Relaxed structures from a DFT study of the reaction N-SiH(NMe2)2* + NH2 → N-SiH(NH2)(NMe2)* + NMe2 (ligand's substitution by a radical; following N-H* + SiH(NMe2)3 → N-SiH(NMe2)2* + HNMe2; the grafted Si is bonded to one NH of the surface) on β-Si3N4(0001) with 6.0 NH2 and 6.0 NH per nm²

They can include metastable forms and reference structures, such as a clean host or a free molecule. Learned potentials proposed many of the starting structures, and made any amorphous part.

A slab (C4H59N72Si46, net moment 1 μB), relaxed in r2SCAN+rVV10 with the first 60 atoms held:
181
Lattice="13.1581 0 0 -6.5791 11.3953 0 0 0 25" pbc="T T F"
H 10.907 0.976 6
H 6.859 1.361 6
H 1.971 1.461 6
H 4.328 4.775 6
H 0.28 5.159 6
H 8.55 5.26 6
H -2.251 8.573 6
H 6.859 8.958 6
H 1.971 9.058 6
H 4.546 1.866 6.36
H -0.657 2.727 6.36
H 9.268 3.005 6.359
H -2.033 5.664 6.36
H 5.922 6.525 6.36
H 2.69 6.803 6.359
H 4.546 9.463 6.36
H -0.657 10.323 6.36
H -3.89 10.602 6.359
N 8.772 0 7.197
Si 10.487 0.212 7.197
Si 7.731 1.378 7.197
Si 1.52 2.207 7.197
N -0.203 2.392 7.197
N 4.609 2.426 7.197
N 8.752 2.779 7.197
N 2.193 3.798 7.197
Si 3.908 4.011 7.197
Si 1.152 5.177 7.197
Si 8.099 6.006 7.197
N -1.97 6.225 7.197
N 6.376 6.19 7.197
N 2.173 6.577 7.197
N -4.386 7.597 7.197
Si -2.672 7.809 7.197
Si 7.731 8.975 7.197
Si 1.52 9.804 7.197
N -0.203 9.989 7.197
N 4.609 10.023 7.197
N -4.406 10.375 7.197
N 4.386 0 8.649
N 10.985 1.02 8.649
N 1.97 1.372 8.649
N 6.782 1.406 8.649
Si 5.059 1.591 8.649
Si -1.152 2.42 8.649
Si 9.251 3.586 8.649
N -2.193 3.798 8.649
N 4.406 4.818 8.649
N 0.203 5.205 8.649
N 8.549 5.171 8.649
Si -1.52 5.39 8.649
Si 5.427 6.218 8.649
Si 2.672 7.384 8.649
N 4.386 7.597 8.649
N -2.173 8.617 8.649
N 1.97 8.969 8.649
N 6.782 9.003 8.649
Si 5.059 9.188 8.649
Si -1.152 10.017 8.649
Si -3.908 11.183 8.649
Si 10.489 0.2 10.1
Si 7.737 1.39 10.106
Si 1.505 2.208 10.101
N -0.218 2.392 10.094
N 4.616 2.411 10.096
N 8.76 2.793 10.092
N 2.194 3.799 10.131
Si 3.915 3.996 10.1
Si 1.161 5.189 10.099
Si 8.085 6.008 10.101
N -1.962 6.214 10.094
N 6.359 6.191 10.096
N 2.183 6.591 10.098
N 8.769 7.599 10.13
Si -2.668 7.798 10.102
Si 7.735 8.988 10.102
Si 1.508 9.802 10.108
N -0.218 9.985 10.096
N 4.614 10.007 10.096
N -4.401 10.389 10.094
N 2.191 11.393 10.126
N 10.986 1.004 11.549
N 4.385 -0.001 11.647
N 1.952 1.375 11.554
N 6.797 1.426 11.56
Si 5.082 1.583 11.556
Si -1.166 2.405 11.553
Si 9.249 3.605 11.551
N -2.189 3.8 11.644
N 4.411 4.799 11.557
N 0.217 5.223 11.551
N 8.537 5.181 11.554
Si -1.504 5.386 11.553
Si 5.417 6.206 11.558
Si 2.663 7.4 11.562
N -2.177 8.601 11.557
N 1.949 8.971 11.571
N 6.791 9.016 11.558
Si 5.07 9.187 11.561
Si -1.167 10.003 11.552
Si -3.912 11.199 11.553
N 4.384 7.595 11.663
N -0.16 2.407 12.934
N 4.554 2.441 12.939
N 8.75 2.742 12.927
N 6.425 6.216 12.94
N -2.011 6.252 12.937
N -0.164 10.001 12.929
N 4.557 10.059 12.94
N -4.404 10.322 12.938
Si 10.462 0.24 13.016
Si 7.726 1.383 13.041
Si 1.532 2.203 13.015
Si 3.895 4.012 13.01
Si 1.138 5.149 13.013
Si 8.122 6.005 13.021
N 2.182 6.513 12.955
Si -2.676 7.823 13.023
Si 7.726 8.959 13.015
Si 1.531 9.815 13.039
N 8.76 0.008 13.155
N 2.191 3.793 13.181
N -4.384 7.598 13.188
H 4.12 1.81 13.612
H 9.482 2.722 13.635
H -0.512 3.069 13.624
H -2.424 5.618 13.621
H 2.984 6.377 13.575
H 6.089 6.895 13.623
H 4.146 9.44 13.636
H -3.646 10.282 13.618
H -0.59 10.502 13.699
N 10.888 1.139 14.423
N 2.097 1.374 14.427
N 4.335 4.921 14.42
N 0.121 5.049 14.404
N 8.676 5.176 14.433
H 1.967 7.991 14.356
N -2.238 8.707 14.447
N 6.725 8.9 14.429
N 6.865 1.481 14.522
H 6.054 2.084 14.535
H 5.323 5.102 14.546
N 2.035 9 14.478
H 6.066 9.659 14.546
H 1.778 0.425 14.56
H 11.865 1.304 14.611
H 8.35 4.232 14.587
H -0.531 5.802 14.573
H -1.26 8.834 14.67
H 6.7 0.628 15.043
H 10.381 0.82 15.239
H 0.591 4.763 15.25
H 2.027 1.911 15.28
H 3.919 4.564 15.27
H 8.629 5.724 15.28
H 3.88 7.595 15.305
H -2.754 8.428 15.27
H 7.246 8.733 15.28
H 0.361 10.381 15.739
H 1.434 6.712 16.093
Si 1.68 9.651 16.054
C 4.004 7.672 16.381
H 8.406 0.589 16.514
H 5.073 7.824 16.589
N 2.308 11.121 16.718
H 3.732 6.712 16.849
N 3.242 8.759 16.92
C 0.943 7.018 17.015
H -0.039 6.528 17.055
N 0.786 8.443 17.06
H 3.243 11.26 17.064
H 1.527 6.629 17.87
H -0.937 8.44 18.246
C 0.059 8.904 18.212
H -0.062 9.986 18.171
C 3.431 8.886 18.341
H 4.489 9.074 18.57
H 2.83 9.701 18.738
H 3.162 7.954 18.864
H 0.567 8.64 19.154

A slab (C4H59N72Si46, net moment 1 μB), relaxed in r2SCAN+rVV10 with the first 60 atoms held:
181
Lattice="13.1581 0 0 -6.5791 11.3953 0 0 0 25" pbc="T T F"
H 10.907 0.976 6
H 6.859 1.361 6
H 1.971 1.461 6
H 4.328 4.775 6
H 0.28 5.159 6
H 8.55 5.26 6
H -2.251 8.573 6
H 6.859 8.958 6
H 1.971 9.058 6
H 4.546 1.866 6.36
H -0.657 2.727 6.36
H 9.268 3.005 6.359
H -2.033 5.664 6.36
H 5.922 6.525 6.36
H 2.69 6.803 6.359
H 4.546 9.463 6.36
H -0.657 10.323 6.36
H -3.89 10.602 6.359
N 8.772 0 7.197
Si 10.487 0.212 7.197
Si 7.731 1.378 7.197
Si 1.52 2.207 7.197
N -0.203 2.392 7.197
N 4.609 2.426 7.197
N 8.752 2.779 7.197
N 2.193 3.798 7.197
Si 3.908 4.011 7.197
Si 1.152 5.177 7.197
Si 8.099 6.006 7.197
N -1.97 6.225 7.197
N 6.376 6.19 7.197
N 2.173 6.577 7.197
N -4.386 7.597 7.197
Si -2.672 7.809 7.197
Si 7.731 8.975 7.197
Si 1.52 9.804 7.197
N -0.203 9.989 7.197
N 4.609 10.023 7.197
N -4.406 10.375 7.197
N 4.386 0 8.649
N 10.985 1.02 8.649
N 1.97 1.372 8.649
N 6.782 1.406 8.649
Si 5.059 1.591 8.649
Si -1.152 2.42 8.649
Si 9.251 3.586 8.649
N -2.193 3.798 8.649
N 4.406 4.818 8.649
N 0.203 5.205 8.649
N 8.549 5.171 8.649
Si -1.52 5.39 8.649
Si 5.427 6.218 8.649
Si 2.672 7.384 8.649
N 4.386 7.597 8.649
N -2.173 8.617 8.649
N 1.97 8.969 8.649
N 6.782 9.003 8.649
Si 5.059 9.188 8.649
Si -1.152 10.017 8.649
Si -3.908 11.183 8.649
Si 10.489 0.199 10.097
Si 7.739 1.387 10.1
Si 1.507 2.209 10.1
N -0.216 2.395 10.091
N 4.613 2.413 10.094
N 8.76 2.791 10.093
N 2.193 3.801 10.132
Si 3.913 3.999 10.101
Si 1.159 5.192 10.1
Si 8.085 6.008 10.101
N -1.963 6.212 10.094
N 6.358 6.192 10.097
N 2.182 6.594 10.102
N -4.386 7.598 10.13
Si -2.664 7.798 10.102
Si 7.737 8.986 10.101
Si 1.507 9.799 10.114
N -0.218 9.985 10.096
N 4.613 10.007 10.097
N -4.4 10.387 10.093
N 2.192 11.391 10.122
N 10.99 1.006 11.541
N 6.791 1.423 11.548
N 1.959 1.375 11.551
Si 5.076 1.585 11.552
Si -1.162 2.406 11.551
Si 9.244 3.601 11.554
N -2.193 3.797 11.649
N 4.408 4.802 11.558
N 0.214 5.22 11.551
N 8.532 5.177 11.554
Si -1.507 5.384 11.555
Si 5.413 6.209 11.558
Si 2.658 7.4 11.571
N -2.166 8.6 11.556
N 1.942 8.97 11.585
N 6.791 9.011 11.555
Si 5.071 9.187 11.56
Si -1.158 10.006 11.559
Si -3.909 11.196 11.552
N -2.192 11.393 11.646
N 4.38 7.598 11.666
N -0.154 2.404 12.93
N 4.572 2.447 12.939
N 8.735 2.742 12.939
N -2.025 6.249 12.937
N 6.42 6.219 12.94
N -0.162 10.027 12.947
N 4.577 10.072 12.94
N -4.406 10.321 12.934
Si 10.472 0.246 13.008
Si 7.718 1.369 13.012
Si 1.539 2.197 13.015
Si 3.902 4.013 13.015
Si 1.136 5.14 13.013
Si 8.115 6.006 13.017
N 2.172 6.511 12.964
Si -2.686 7.824 13.014
Si 7.725 8.959 13.012
N 8.773 0.016 13.123
Si 1.536 9.826 13.057
N 2.196 3.789 13.185
N 8.77 7.595 13.18
H 4.174 1.812 13.63
H 9.498 2.681 13.614
H -0.492 3.09 13.605
H -2.466 5.615 13.604
H 2.962 6.399 13.603
H 6.085 6.9 13.621
H -3.649 10.273 13.616
H -0.501 10.718 13.616
H 4.226 9.451 13.665
N 10.875 1.173 14.404
N 6.748 1.26 14.435
N 2.099 1.37 14.428
N 4.351 4.916 14.425
N 0.09 5.012 14.382
N 8.678 5.18 14.428
H 1.954 8.006 14.367
N -2.245 8.735 14.414
N 6.732 8.893 14.431
H 5.337 5.124 14.516
H -0.602 5.732 14.528
H -1.271 8.989 14.501
N 1.998 9.009 14.512
H 1.782 0.42 14.563
H 11.836 1.4 14.604
H 8.375 4.225 14.56
H 6.078 9.653 14.563
H 6.113 2.013 14.653
H 7.26 0.934 15.246
H 10.324 0.95 15.222
H 0.532 4.725 15.242
H 2.028 1.908 15.28
H 3.987 4.518 15.281
H 8.603 5.716 15.281
H -2.628 8.395 15.285
H 7.257 8.712 15.276
H 1.284 6.822 15.626
H 2.361 11.095 15.81
Si 2.524 9.596 16.058
H 4.629 10.671 16.168
H -0.172 8.524 16.291
H 2.456 5.774 16.423
C 1.835 6.674 16.548
H 4.848 9.053 16.485
N 4.194 9.821 16.492
N 2.668 7.797 16.863
C -0.06 9.022 17.252
N 1.222 9.662 17.332
H -0.865 9.764 17.35
H 1.115 6.454 17.353
H 4.007 6.766 18.097
C 3.301 7.608 18.146
H -0.202 8.28 18.054
H 3.843 8.501 18.447
H 2.442 10.832 18.546
C 1.482 10.317 18.585
H 0.697 11.053 18.805
H 2.564 7.354 18.924
H 1.499 9.602 19.422

A slab (C4H59N72Si46, net moment 1 μB), relaxed in r2SCAN+rVV10 with the first 60 atoms held:
181
Lattice="13.1581 0 0 -6.5791 11.3953 0 0 0 25" pbc="T T F"
H 10.907 0.976 6
H 6.859 1.361 6
H 1.971 1.461 6
H 4.328 4.775 6
H 0.28 5.159 6
H 8.55 5.26 6
H -2.251 8.573 6
H 6.859 8.958 6
H 1.971 9.058 6
H 4.546 1.866 6.36
H -0.657 2.727 6.36
H 9.268 3.005 6.359
H -2.033 5.664 6.36
H 5.922 6.525 6.36
H 2.69 6.803 6.359
H 4.546 9.463 6.36
H -0.657 10.323 6.36
H -3.89 10.602 6.359
N 8.772 0 7.197
Si 10.487 0.212 7.197
Si 7.731 1.378 7.197
Si 1.52 2.207 7.197
N -0.203 2.392 7.197
N 4.609 2.426 7.197
N 8.752 2.779 7.197
N 2.193 3.798 7.197
Si 3.908 4.011 7.197
Si 1.152 5.177 7.197
Si 8.099 6.006 7.197
N -1.97 6.225 7.197
N 6.376 6.19 7.197
N 2.173 6.577 7.197
N -4.386 7.597 7.197
Si -2.672 7.809 7.197
Si 7.731 8.975 7.197
Si 1.52 9.804 7.197
N -0.203 9.989 7.197
N 4.609 10.023 7.197
N -4.406 10.375 7.197
N 4.386 0 8.649
N 10.985 1.02 8.649
N 1.97 1.372 8.649
N 6.782 1.406 8.649
Si 5.059 1.591 8.649
Si -1.152 2.42 8.649
Si 9.251 3.586 8.649
N -2.193 3.798 8.649
N 4.406 4.818 8.649
N 0.203 5.205 8.649
N 8.549 5.171 8.649
Si -1.52 5.39 8.649
Si 5.427 6.218 8.649
Si 2.672 7.384 8.649
N 4.386 7.597 8.649
N -2.173 8.617 8.649
N 1.97 8.969 8.649
N 6.782 9.003 8.649
Si 5.059 9.188 8.649
Si -1.152 10.017 8.649
Si -3.908 11.183 8.649
N 8.771 -0.001 10.131
Si 10.491 0.202 10.103
Si 7.737 1.391 10.107
Si 1.505 2.208 10.102
N -0.22 2.393 10.095
N 4.617 2.411 10.095
N 8.76 2.793 10.094
N 2.193 3.799 10.132
Si 3.915 3.996 10.101
Si 1.159 5.189 10.102
Si 8.086 6.007 10.102
N -1.962 6.212 10.095
N 6.36 6.19 10.094
N 2.182 6.591 10.095
N -4.388 7.598 10.131
Si -2.667 7.797 10.1
Si 7.736 8.988 10.102
Si 1.507 9.804 10.104
N -0.219 9.987 10.094
N 4.616 10.01 10.096
N -4.401 10.39 10.094
N 10.989 1.003 11.556
N 1.949 1.377 11.556
N 6.798 1.422 11.561
Si 5.082 1.582 11.556
Si -1.166 2.409 11.557
Si 9.246 3.601 11.555
N -2.193 3.801 11.649
N 4.414 4.799 11.555
N 0.217 5.224 11.558
N 8.536 5.179 11.556
Si -1.505 5.387 11.558
Si 5.418 6.206 11.555
Si 2.669 7.401 11.555
N -2.173 8.6 11.552
N 1.948 8.971 11.564
N 6.793 9.017 11.558
Si 5.073 9.187 11.558
Si -1.168 10.005 11.551
Si -3.915 11.2 11.555
N -2.197 11.394 11.646
N 4.387 7.598 11.653
N -0.156 2.426 12.936
N 4.553 2.441 12.935
N 8.747 2.732 12.932
N 6.424 6.22 12.936
N -2.016 6.256 12.941
N 2.194 6.512 12.941
N -0.161 10.015 12.928
N 4.556 10.056 12.938
N -4.41 10.325 12.938
Si 10.469 0.238 13.026
Si 7.718 1.372 13.047
Si 1.536 2.209 13.018
Si 3.902 4.015 13.013
Si 1.148 5.156 13.017
Si 8.118 6.006 13.019
Si -2.683 7.828 13.017
Si 7.72 8.961 13.02
Si 1.532 9.815 13.026
N 8.767 0.001 13.184
N 2.197 3.797 13.185
N -4.388 7.599 13.189
H 4.119 1.81 13.608
H 9.483 2.709 13.636
H -0.505 3.086 13.628
H -2.432 5.623 13.624
H 2.982 6.41 13.582
H 6.081 6.892 13.621
H 4.181 9.424 13.641
H -3.649 10.28 13.616
H -0.546 10.619 13.648
H 1.803 7.946 14.332
N 10.911 1.146 14.422
N 2.096 1.376 14.429
N 4.356 4.917 14.417
N 0.149 5.108 14.427
N 8.67 5.175 14.434
N -2.249 8.744 14.415
N 1.981 8.943 14.45
N 6.718 8.895 14.431
N 6.812 1.396 14.491
H 5.343 5.095 14.541
H -0.506 5.871 14.529
H 1.776 0.427 14.559
H 11.891 1.335 14.572
H 5.993 1.974 14.577
H 8.344 4.228 14.572
H -1.273 8.918 14.608
H 6.076 9.661 14.58
H 6.845 0.625 15.146
H 10.45 0.843 15.268
H 2.015 1.913 15.281
H 3.936 4.579 15.272
H 0.666 4.956 15.283
H 8.573 5.718 15.282
H -2.745 8.498 15.259
H 7.216 8.667 15.281
H 3.569 7.208 15.686
Si 1.98 9.515 16.06
H 3.029 10.564 16.23
H -1.694 6.293 16.535
N 0.533 10.31 16.548
C 3.323 7.191 16.746
H -0.277 9.743 16.8
H -0.059 6.927 16.906
H 3.019 6.167 17.004
N 2.262 8.128 17.057
H 0.633 11.068 17.209
C -1.09 6.863 17.258
H -3.601 7.422 17.331
H 4.245 7.406 17.31
N -1.628 8.176 17.46
H -3.441 9.136 17.831
C -2.992 8.145 17.897
H -1.117 6.287 18.197
C 1.971 8.162 18.474
H 1.137 8.835 18.677
H 1.691 7.162 18.83
H -3.035 7.82 18.947
H 2.836 8.487 19.074

A slab (C2H53N71Si46), relaxed in r2SCAN+rVV10 with the first 60 atoms held:
172
Lattice="13.1581 0 0 -6.5791 11.3953 0 0 0 25" pbc="T T F"
H 10.907 0.976 6
H 6.859 1.361 6
H 1.971 1.461 6
H 4.328 4.775 6
H 0.28 5.159 6
H 8.55 5.26 6
H -2.251 8.573 6
H 6.859 8.958 6
H 1.971 9.058 6
H 4.546 1.866 6.36
H -0.657 2.727 6.36
H 9.268 3.005 6.359
H -2.033 5.664 6.36
H 5.922 6.525 6.36
H 2.69 6.803 6.359
H 4.546 9.463 6.36
H -0.657 10.323 6.36
H -3.89 10.602 6.359
N 8.772 0 7.197
Si 10.487 0.212 7.197
Si 7.731 1.378 7.197
Si 1.52 2.207 7.197
N -0.203 2.392 7.197
N 4.609 2.426 7.197
N 8.752 2.779 7.197
N 2.193 3.798 7.197
Si 3.908 4.011 7.197
Si 1.152 5.177 7.197
Si 8.099 6.006 7.197
N -1.97 6.225 7.197
N 6.376 6.19 7.197
N 2.173 6.577 7.197
N -4.386 7.597 7.197
Si -2.672 7.809 7.197
Si 7.731 8.975 7.197
Si 1.52 9.804 7.197
N -0.203 9.989 7.197
N 4.609 10.023 7.197
N -4.406 10.375 7.197
N 4.386 0 8.649
N 10.985 1.02 8.649
N 1.97 1.372 8.649
N 6.782 1.406 8.649
Si 5.059 1.591 8.649
Si -1.152 2.42 8.649
Si 9.251 3.586 8.649
N -2.193 3.798 8.649
N 4.406 4.818 8.649
N 0.203 5.205 8.649
N 8.549 5.171 8.649
Si -1.52 5.39 8.649
Si 5.427 6.218 8.649
Si 2.672 7.384 8.649
N 4.386 7.597 8.649
N -2.173 8.617 8.649
N 1.97 8.969 8.649
N 6.782 9.003 8.649
Si 5.059 9.188 8.649
Si -1.152 10.017 8.649
Si -3.908 11.183 8.649
N 8.772 -0.001 10.133
Si 10.493 0.201 10.103
Si 7.738 1.391 10.103
Si 1.506 2.208 10.102
N -0.219 2.393 10.094
N 4.617 2.413 10.095
N 8.759 2.793 10.096
N 2.194 3.799 10.132
Si 3.915 3.999 10.102
Si 1.159 5.189 10.102
Si 8.085 6.006 10.103
N -1.962 6.212 10.095
N 6.36 6.19 10.095
N 2.183 6.59 10.095
N -4.387 7.597 10.132
Si -2.665 7.798 10.102
Si 7.738 8.987 10.102
Si 1.505 9.804 10.102
N -0.219 9.989 10.093
N 4.617 10.009 10.096
N -4.399 10.389 10.095
N 4.384 0.001 11.645
N 10.991 1.002 11.556
N 1.952 1.376 11.556
N 6.795 1.421 11.558
Si 5.076 1.586 11.556
Si -1.163 2.409 11.556
Si 9.246 3.603 11.558
N -2.193 3.799 11.648
N 4.413 4.8 11.558
N 0.217 5.221 11.556
N 8.532 5.176 11.557
Si -1.504 5.386 11.556
Si 5.418 6.206 11.557
Si 2.669 7.4 11.555
N -2.169 8.6 11.556
N 1.949 8.971 11.557
N 6.795 9.018 11.558
Si 5.075 9.185 11.557
Si -1.166 10.007 11.552
Si -3.913 11.199 11.555
N 4.388 7.597 11.652
N -0.155 2.426 12.935
N 4.567 2.449 12.942
N 8.753 2.728 12.941
N 6.424 6.22 12.94
N -2.017 6.252 12.936
N 2.19 6.511 12.939
N -0.158 10.029 12.928
N 4.559 10.052 12.939
N -4.402 10.322 12.939
Si 10.479 0.234 13.023
Si 7.723 1.366 13.022
Si 1.538 2.207 13.02
Si 3.901 4.02 13.019
Si 1.144 5.154 13.018
Si 8.12 6.009 13.022
Si -2.679 7.825 13.021
Si 7.724 8.961 13.021
Si 1.534 9.816 13.017
N 8.774 0.004 13.184
N 2.196 3.795 13.183
N -4.385 7.6 13.186
H 4.149 1.816 13.624
H 9.51 2.678 13.622
H -0.496 3.1 13.619
H -2.426 5.62 13.623
H 2.971 6.419 13.591
H 6.084 6.896 13.622
H 4.168 9.418 13.632
H -3.646 10.282 13.621
H -0.512 10.696 13.612
H 1.825 7.945 14.296
N 10.921 1.145 14.421
N 6.732 1.292 14.441
N 2.097 1.375 14.428
N 4.337 4.93 14.425
N 0.141 5.091 14.423
N 8.682 5.18 14.429
N -2.225 8.717 14.433
N 2.004 8.942 14.423
N 6.722 8.895 14.43
H 11.901 1.357 14.54
H 1.781 0.424 14.56
H 6.073 2.047 14.574
H 8.377 4.228 14.569
H 5.318 5.132 14.56
H -0.517 5.845 14.557
H -1.236 8.852 14.589
H 6.068 9.651 14.572
H 10.514 0.79 15.276
H 7.263 1.117 15.285
H 2.026 1.909 15.283
H 3.906 4.607 15.28
H 0.637 4.884 15.279
H 8.639 5.716 15.283
H -2.674 8.394 15.28
H 7.218 8.674 15.283
H -0.072 10.387 15.982
Si 2.115 9.444 16.055
H 3.15 10.509 16.172
H 4.444 7.213 16.435
H 2.155 6.217 16.581
N 0.561 9.918 16.614
H 4.67 8.869 17.026
N 2.683 8.205 17.102
H 0.832 7.23 17.204
C 4.109 7.946 17.185
C 1.896 7.006 17.307
H 0.441 10.259 17.556
H 4.37 7.559 18.177
H 2.065 6.598 18.311

A slab (C2H53N71Si46), relaxed in r2SCAN+rVV10 with the first 60 atoms held:
172
Lattice="13.1581 0 0 -6.5791 11.3953 0 0 0 25" pbc="T T F"
H 10.907 0.976 6
H 6.859 1.361 6
H 1.971 1.461 6
H 4.328 4.775 6
H 0.28 5.159 6
H 8.55 5.26 6
H -2.251 8.573 6
H 6.859 8.958 6
H 1.971 9.058 6
H 4.546 1.866 6.36
H -0.657 2.727 6.36
H 9.268 3.005 6.359
H -2.033 5.664 6.36
H 5.922 6.525 6.36
H 2.69 6.803 6.359
H 4.546 9.463 6.36
H -0.657 10.323 6.36
H -3.89 10.602 6.359
N 8.772 0 7.197
Si 10.487 0.212 7.197
Si 7.731 1.378 7.197
Si 1.52 2.207 7.197
N -0.203 2.392 7.197
N 4.609 2.426 7.197
N 8.752 2.779 7.197
N 2.193 3.798 7.197
Si 3.908 4.011 7.197
Si 1.152 5.177 7.197
Si 8.099 6.006 7.197
N -1.97 6.225 7.197
N 6.376 6.19 7.197
N 2.173 6.577 7.197
N -4.386 7.597 7.197
Si -2.672 7.809 7.197
Si 7.731 8.975 7.197
Si 1.52 9.804 7.197
N -0.203 9.989 7.197
N 4.609 10.023 7.197
N -4.406 10.375 7.197
N 4.386 0 8.649
N 10.985 1.02 8.649
N 1.97 1.372 8.649
N 6.782 1.406 8.649
Si 5.059 1.591 8.649
Si -1.152 2.42 8.649
Si 9.251 3.586 8.649
N -2.193 3.798 8.649
N 4.406 4.818 8.649
N 0.203 5.205 8.649
N 8.549 5.171 8.649
Si -1.52 5.39 8.649
Si 5.427 6.218 8.649
Si 2.672 7.384 8.649
N 4.386 7.597 8.649
N -2.173 8.617 8.649
N 1.97 8.969 8.649
N 6.782 9.003 8.649
Si 5.059 9.188 8.649
Si -1.152 10.017 8.649
Si -3.908 11.183 8.649
Si 10.492 0.201 10.102
Si 7.738 1.39 10.103
Si 1.506 2.208 10.102
N -0.219 2.392 10.094
N 4.618 2.413 10.095
N 8.76 2.792 10.095
N 2.193 3.799 10.132
Si 3.914 3.998 10.102
Si 1.159 5.189 10.102
Si 8.085 6.006 10.103
N -1.962 6.212 10.095
N 6.36 6.191 10.095
N 2.182 6.59 10.095
N -4.386 7.597 10.132
Si -2.665 7.798 10.102
Si 7.738 8.987 10.102
Si 1.505 9.803 10.103
N -0.219 9.987 10.094
N 4.616 10.009 10.096
N -4.399 10.389 10.095
N 2.192 11.393 10.131
N 4.385 0.001 11.646
N 10.989 1.003 11.554
N 1.953 1.376 11.555
N 6.797 1.42 11.557
Si 5.079 1.587 11.556
Si -1.164 2.408 11.555
Si 9.244 3.601 11.558
N 10.964 3.798 11.648
N 4.411 4.802 11.556
N 0.215 5.222 11.556
N 8.53 5.176 11.557
Si -1.506 5.384 11.556
Si 5.417 6.207 11.557
Si 2.669 7.4 11.556
N -2.169 8.6 11.557
N 1.946 8.969 11.561
N 6.795 9.018 11.558
Si 5.075 9.187 11.558
Si -1.165 10.007 11.554
Si -3.911 11.199 11.556
N 4.387 7.599 11.654
N -0.154 2.424 12.932
N 4.568 2.452 12.938
N 8.747 2.729 12.94
N -2.022 6.249 12.936
N 6.421 6.219 12.94
N 2.191 6.51 12.942
N -0.161 10.028 12.934
N 4.562 10.058 12.938
N -4.403 10.322 12.939
Si 10.475 0.238 13.023
Si 7.719 1.367 13.028
Si 1.538 2.206 13.018
Si 3.9 4.02 13.016
Si 1.144 5.154 13.018
Si 8.116 6.007 13.022
Si -2.684 7.823 13.017
Si 7.723 8.962 13.021
Si 1.532 9.814 13.022
N 8.771 0.002 13.185
N 2.196 3.795 13.182
N -4.388 7.598 13.187
H 4.169 1.819 13.629
H 9.503 2.682 13.624
H -0.496 3.098 13.617
H -2.437 5.616 13.619
H 2.977 6.408 13.587
H 6.081 6.896 13.622
H 4.187 9.423 13.637
H -3.65 10.286 13.625
H -0.502 10.719 13.603
H 1.867 7.938 14.305
N 10.914 1.159 14.413
N 6.727 1.282 14.433
N 2.096 1.375 14.429
N 4.334 4.928 14.425
N 0.137 5.087 14.42
N 8.677 5.178 14.431
N -2.221 8.716 14.429
N 1.999 8.941 14.432
N 6.721 8.897 14.431
H 11.894 1.367 14.54
H -1.227 8.874 14.528
H 1.775 0.427 14.565
H 6.082 2.033 14.626
H 8.371 4.225 14.567
H 5.316 5.125 14.561
H -0.525 5.838 14.553
H 6.079 9.663 14.58
H 10.492 0.829 15.27
H 7.18 0.928 15.267
H 2.025 1.913 15.281
H 3.904 4.595 15.278
H 0.628 4.874 15.277
H 8.616 5.713 15.285
H -2.62 8.352 15.284
H 7.221 8.669 15.28
Si 2.288 9.453 16.038
H 0.008 10.206 16.125
H 3.46 10.365 16.113
H 4.375 6.95 16.427
H 1.964 6.232 16.639
N 0.884 10.247 16.619
H 4.791 8.588 16.954
N 2.745 8.157 17.073
H 0.793 7.419 17.246
C 4.132 7.741 17.153
C 1.824 7.073 17.338
H 0.766 10.507 17.585
H 4.361 7.361 18.156
H 1.963 6.683 18.354
